{"compound": "ordinary bond between two Si atoms with extra H close to where SiO₂ meets the (001) face of silicon (interface model 2)", "system": "1.9 Å on the silicon side of interface no. 1", "method": "DFT-HSE06", "remark": "one site in one model; not checked against measurements", "defect binding energy (positive if binding is favorable) relative to H_i placed 7.0 Å inside the Si, with the Fermi energy at the VBM of Si [eV]": 0.70, "binding energy with respect to the hydrogen interstitial 7.0 Å deep in the silicon (positive when bound) for a Fermi level in the middle of the silicon band gap [eV]": 0.70, "binding energy relative to interstitial H at a depth of 7.0 Å in the Si (positive if bound) with the Fermi level at the Si conduction band minimum [eV]": 0.59}